{"compound": "ordered Sc4.5Al1.5N", "space_group": "P-3m1", "system": "+1.5% biaxial strain in the (0001) plane", "method": "r²SCAN", "strain normal to the (0001) plane [%]": -0.592}
{"compound": "ordered In0.2Ga0.2Al0.6P", "space_group": "R3m", "system": "+3.6% biaxial strain in the (0001) plane", "method": "r²SCAN", "strain normal to the (0001) plane [%]": -1.666}
{"compound": "Ta4SnC2As", "space_group": "P-6m2", "system": "+1.6% biaxial strain in the (0001) plane", "method": "r²SCAN", "strain normal to the (0001) plane [%]": -1.563}
{"compound": "NiAs-type MgTe", "space_group": "P63/mmc", "system": "+3% biaxial strain in the (0001) plane", "method": "HSE", "strain normal to the (0001) plane [%]": -1.678}